Within DFT (PBEsol), KGaGeO4 (P63) is found to have a ρ of 3.680 g cm⁻³, a mean nearest-neighbour (NN) spacing of 1.928 Å, a cell parameter a of 5.273 Å, a cell parameter along the c axis of 9.198 Å and a mean bond length between the Ge site and its 4 nearest neighbours of 1.753 Å.